Computed values

adsorbate-free hexagonal La2O3(0001), N atom (bonded to 2 C and Si, and to La of the surface) of intact adsorbed SiMe3(NMe2), coverage 0.83 per nm² | r2SCAN ΔSCF on r2SCAN+rVV10 geometries (remark: not checked against measurements; a little less sure, as it converged slowly) | core-level N 1s binding-energy shift (relative to N bonded to 2 C and Si in gaseous SiMe3(NMe2)) -0.18 eV | final-state (screening) part of the N 1s shift (relative to N bonded to 2 C and Si in gaseous SiMe3(NMe2)) -1.20 eV
Ga-Zn-O in the amorphous phase (Ga:Zn at. ratio 1:1), O atom (neighbours Ga at 1.88 Å (which has 4 O), Ga at 1.88 Å (4 O), Ga at 1.97 Å (5 O)), defect-free, quenched sample 5, 1 eV broadening, energy scale calibrated to ZnO's measured peak | r2SCAN with a full core hole (remark: not checked against measurements; a learned potential made the glass) | peak cross-section of the O K-edge absorption (1st of 2 peaks) 1.49 Mb | peak cross-section of the O K-edge absorption (2nd of 2 peaks) 0.39 Mb
amorphous In-Ga-Zn-O (In:Ga:Zn = 5:1:6), Zn atom (neighbours O at 1.84, 1.88 and 1.89 Å; nearest metal Zn at 2.94 Å; 2.34 Å from the defect) at an O vacancy (charge +2; the missing O was bonded to 1 In and 3 Zn; nearest metals Zn at 2.2 Å, In at 2.3 Å, Zn at 2.3 Å, Zn at 2.9 Å and Zn at 3.7 Å) | r2SCAN (remark: such values missed their lab check; a learned potential made the glass; includes a lasting rearrangement of the glass) | quadrupole coupling C_Q of ⁶⁷Zn 56.9 MHz | field-gradient asymmetry η 0.06
oxidative addition NiCl2(g) + HI(g) → NiHCl2I(g) | ωB97X-D3(BJ) (remark: spin-contaminated; a species has a lower, rearranged form) | reaction entropy at 298 K and 1 bar -122.8 J/(mol K) | zero-point contribution to the reaction enthalpy 4.8 kJ/mol
bare Rh(111), band of the antisymmetric Mo-F stretch of F bonded to Mo and Rh (the lower in wavenumber of 2 such; one mode per cell) at the reacting site after the step MoF6 → MoF5* + F*, 1.0 nm² cell | rev-vdW-DF2 (remark: not checked against measurements; the product may have lower forms) | infrared intensity (per cell, field normal to the surface) 0.0 km/mol
In-Ga-O in the amorphous phase (In:Ga at. ratio 1:1), O atom (bonded to 1 In and 2 Ga at 1.84 to 2.20 Å), defect-free, quenched sample 6 | LAK on r2SCAN geometries (remark: such values missed their lab check; a learned potential made the glass) | quadrupole coupling C_Q of ¹⁷O -5.70 MHz
the aqueous cleavage of the Si-O bond of Si(OH)2F-OSiH3 (a cluster model of SiO2) by OH⁻, 6 further explicit waters, etchant at 1 mol/L, associative path | ωB97M-V/SMD//B3LYP-D4 (remark: this method missed its lab check) | gas-phase electronic part of the Gibbs energy barrier at 25 °C 54.6 kJ/mol | continuum solvation part of the Gibbs energy barrier at 25 °C -3.5 kJ/mol | zero-point part of the Gibbs energy barrier at 25 °C -0.8 kJ/mol | thermal enthalpy part of the Gibbs energy barrier at 25 °C -6.2 kJ/mol | entropic (-TΔS) part of the Gibbs energy barrier at 25 °C 14.7 kJ/mol
a-SiCN:H with 21 at.% H (modeled as Si46N32C26H28), reaction Si-C + HCl → Si-Cl + H-C of one molecule with one Si-C bond, at one 1.92 Å bond picked as typical, with the attacked Si bonded to 1 H, 1 N and 2 C, and the leaving C to 4 Si at angles of 97°, 111° and 119° to the bond | PBE0-D3(BJ) on r2SCAN+rVV10 geometries (remark: the glass is a bond-switching model; this glass's gap and easiest reactions may be those of defects; the molecule splits at another bond first) | computed gap of the cell at Γ (in the product) 4.61 eV
gaseous AlCl2(dmae), name: dichloro(2-dimethylaminoethoxo)aluminium | CCSD(T)//ωB97X-D3(BJ) (remark: not checked against measurements; the ion is at best metastable; a dipole-bound anion wouldn't show in this basis) | adiabatic electron affinity -0.46 eV
F on O's site in amorphous In-Ga-Zn oxide (In:Ga:Zn = 1:4:1), at an O site originally bonded to Ga at 1.82 Å, Ga at 1.83 Å, Zn at 2.02 Å | DD-PBE0 (remark: a learned potential made the glass; not checked against measurements; one site in one model; it settled at another place or with other bonds; includes a lasting rearrangement of the glass) | Fermi level, counted upwards from the conduction band minimum, at which the ion takes two electrons and parts into a neutral O vacancy and a distant ion (charge +1) -0.23 eV
a-Si2N2O (1.7 NH2 nm⁻², 3.4 OH nm⁻², 3.4 NH nm⁻²), etch step (*N)(*O)2Si(NH2) + HF(g) + NH3(g) → (*N)(*O)SiF(NH2) + *OH + NH3(g) (HF breaking the Si-O back bond, with NH3 as the proton's relay), at the Si that starts bonded to O at 1.63, O at 1.64, N at 1.71 and N at 1.72 Å, whose 1.63 Å bond breaks, 1.18 nm² cell | r2SCAN+rVV10 (remark: a proton is already shared or passed in the adsorbed state; one patch of a glass that a learned potential made; one site of one small amorphous model; other bonds change too; the surface is metastable, as it has a lower form) | zero-point correction to the co-adsorption energy of both molecules before reaction 0.23 eV
gaseous RuMe(CO)2, name: dicarbonyl(methyl)ruthenium | G0W0@ωB97X-D3(BJ)//ωB97X-D3(BJ) (remark: not checked against measurements) | binding energy of occupied level 1 (counted from the highest, with levels of like energy grouped) 8.6 eV | binding energy of occupied level 2 (counted from the highest, with levels of like energy grouped) 8.9 eV | binding energy of occupied level 3 (counted from the highest, with levels of like energy grouped) 9.2 eV | binding energy of occupied level 4 (counted from the highest, with levels of like energy grouped) 9.4 eV | binding energy of occupied level 5 (counted from the highest, with levels of like energy grouped) 9.5 eV | binding energy of occupied level 6 (counted from the highest, with levels of like energy grouped) 9.7 eV